Computed values

LDA predicts that ordered In$_{0.5}$Ga$_{0.5}$As$_{0.75}$Sb$_{0.25}$ (P3m1) has an average volume per atom of 26 Å^3/atom.
rVV10 gives Na$_{2}$ThBrCl$_{5}$ (Cm) an E$_{f}$ of -2.2 eV per atom.
spline MEAM (force field) predicts that titanium (P6/mmm) (remark: without LO-TO splitting) has an ω$_{max}$(Γ) of 212 cm⁻¹.
r²SCAN+D3(BJ) gives Hf$_{3}$SSe$_{5}$ (P31m) an average volume per atom of 25 Å^3/atom.
GGA-PBEsol gives Rb$_{2}$KCl$_{3}$ (P$\bar{3}$m1) a K$_{0}$ of 17 GPa.
PET-OMat-S (machine-learned potential) gives Ga$_{2}$Te$_{2}$S (Cc) an E$_{f}$ of -0.4 eV per atom.
HSE gives ordered MnFeHf$_{0.5}$Zr$_{0.5}$Si$_{2}$ (C222) (under +3.6% shear between [010] and [001]) a net spin moment of 1.2 μB/atom.
HISS gives TaPd$_{3}$Si$_{2}$ (P4/mmm) a calculated bandgap energy of 0.0 eV.